When one impact of a neutral 25 eV Ar atom on Si(100)-(2×1), with one H on each dimer atom, after adding 2.5 HCl per nm² (incident along the normal, on a line that passes 0.89 Å from H 0.8 Å below the top and 0.40 Å from Si 2.1 Å below the top, slab at 0 K, depths below the host's highest atom, negative above it) is calculated with r2SCAN molecular dynamics (remark: one trajectory, not a mean), the kinetic energy of the projectile (at 35.1 fs) is 4.19 eV, the kinetic energy of the projectile (at 56.8 fs) is 1.02 eV, the kinetic energy of the projectile (at 131.9 fs) is 0.29 eV, the kinetic energy of the projectile (at 209.3 fs) is 0.76 eV, the kinetic energy of the projectile (at 296.5 fs) is 0.95 eV and the kinetic energy of the projectile (at 353.7 fs) is 0.96 eV.